Calculated properties

Crystal, System, Theory, Remark, Electronic reaction energy [eV], Reaction free energy with each gas at 1 bar (200 °C) [eV], Reaction free energy with each gas at 1 bar (300 °C) [eV], Reaction free energy with each gas at 1 bar (400 °C) [eV]
reaction Co(tmeda)Cl2(g) + 2/7 O2(g) → Co(s) + 6/7 tmeda(g) + 2/7 HCN(g) + 4/7 CO(g) + 2 HCl(g), tmeda: tetramethylethylenediamine, optB88-vdW//rev-vdW-DF2, "this method missed its lab check, putting depositions too far uphill", 1.10, -0.90, -1.25, -1.59